First-principles data

## CHC(O)O adsorbate on Ru(10-15)
rev-vdW-DF2 results
shortest bond from adsorbate C to surface Ru: 2.05 Å
shortest bond from adsorbate O to surface Ru: 2.04 Å
C-H bond length within the adsorbate: 1.11 Å
C-C bond length within the adsorbate: 1.44 Å
longest C-O bond length within the adsorbate: 1.35 Å